First-principles data

At the DFT-r2SCAN level, Al4AuGe2La (space group R-3m) shows an interband ε2 (0.5 eV) of 20, an interband ε2 (0.75 eV) of 18, an interband ε2 (1 eV) of 14, an interband ε2 (1.25 eV) of 12, an interband ε2 (1.5 eV) of 14 and an interband ε2 (2 eV) of 19.
According to r2SCAN+rVV10, AmS2Tl (space group R-3m) has an interband ε2 (3 eV) of 3.8 and an interband ε2 (5 eV) of 10.
At the DFT-r2SCAN level, PPd2Sr (space group Pnma) shows an interband ε2 (3 eV) of 12 and an interband ε2 (5 eV) of 5.8.
At the DFT-r2SCAN level, Ag2AlZn (space group Pmm2) shows an interband ε2 (0.5 eV) of 57, an interband ε2 (0.75 eV) of 37, an interband ε2 (1 eV) of 39, an interband ε2 (1.25 eV) of 43, an interband ε2 (1.5 eV) of 27 and an interband ε2 (2 eV) of 16.
According to DFT-r2SCAN, ordered SrGa2.5Al1.5 (space group P-4m2) has an interband ε2 (3 eV) of 22 and an interband ε2 (5 eV) of 4.3.
According to DFT-r2SCAN, BiInZr6 (space group Amm2) has an interband ε2 (0.5 eV) of 74, an interband ε2 (0.75 eV) of 55, an interband ε2 (1 eV) of 38, an interband ε2 (1.25 eV) of 27, an interband ε2 (1.5 eV) of 24 and an interband ε2 (2 eV) of 22.
According to DFT-r2SCAN, Ag5SrZn2 (space group Immm) has an interband ε2 (3 eV) of 2.6 and an interband ε2 (5 eV) of 4.4.
At the DFT-r2SCAN level, GaNi2Y6 (space group Immm) shows an interband ε2 (3 eV) of 12 and an interband ε2 (5 eV) of 5.2.
At the DFT-r2SCAN level, CuEu (space group Pm-3m) shows an interband ε2 (3 eV) of 9.7 and an interband ε2 (5 eV) of 5.2.
According to DFT-r2SCAN, OSc4Y (space group Cmcm) has an interband ε2 (0.5 eV) of 52, an interband ε2 (0.75 eV) of 36, an interband ε2 (1 eV) of 26, an interband ε2 (1.25 eV) of 21, an interband ε2 (1.5 eV) of 17 and an interband ε2 (2 eV) of 16.
According to DFT-r2SCAN, ThCr2Si2-type As2Ni2Pr (space group I4/mmm) has an interband ε2 (0.5 eV) of 46, an interband ε2 (0.75 eV) of 39, an interband ε2 (1 eV) of 32, an interband ε2 (1.25 eV) of 20, an interband ε2 (1.5 eV) of 20 and an interband ε2 (2 eV) of 13.
At the DFT-r2SCAN level, Ag4ZnGa (space group Pmm2) shows an interband ε2 (3 eV) of 8.5 and an interband ε2 (5 eV) of 3.5.
According to DFT-r2SCAN, Pt9Sb2Zr (space group P4/mmm) has an interband ε2 (0.5 eV) of 40, an interband ε2 (0.75 eV) of 25, an interband ε2 (1 eV) of 34, an interband ε2 (1.25 eV) of 39, an interband ε2 (1.5 eV) of 33 and an interband ε2 (2 eV) of 31.
At the DFT-r2SCAN level, In3Sb3Zr10 (space group P-62m) shows an interband ε2 (0.5 eV) of 44, an interband ε2 (0.75 eV) of 33, an interband ε2 (1 eV) of 27, an interband ε2 (1.25 eV) of 27, an interband ε2 (1.5 eV) of 25 and an interband ε2 (2 eV) of 21.
At the DFT-r2SCAN level, Hf2Rh2Y (space group I4/mmm) shows an interband ε2 (0.5 eV) of 58, an interband ε2 (0.75 eV) of 33, an interband ε2 (1 eV) of 22, an interband ε2 (1.25 eV) of 23, an interband ε2 (1.5 eV) of 23 and an interband ε2 (2 eV) of 19.
According to r2SCAN+rVV10, Sb5Sn4Zn (space group R3m) has an interband ε2 (3 eV) of 16 and an interband ε2 (5 eV) of 7.6.